Crystal	Space group	System	Functional	Remark	Substitution energy [eV]
orthorhombic TaPd₂	Immm, #71	Sb(Ta), 1 in 9	HSE06 hybrid DFT	doubtful: it includes the strain energy of another functional's geometry	0.40